First-principles data

Si: silicon with 1 Au, 2 C and 2 H added, and 2 Si removed, structure a42ed1 by PBEsol -> E − E$_{initial}$ -2.15 eV